DFT results

When the isolated neutral V–V diatomic system (most stable electronic state found within the spin-unrestricted approach) is calculated with scalar-relativistic MP2 (remark: unlike r2SCAN's), the net number of unpaired spins (1.5 Å apart) is 0.00 and the net number of unpaired spins (1.6 Å apart) is 0.00.

We ran r2SCAN+rVV10 on rock salt AlN with compensating vacancies on 4.17% of the cation sites and compensating vacancies on 4.17% of the N sites (stress-free, Al46N46 cell) and found that its lattice constant a is 4.047 Å.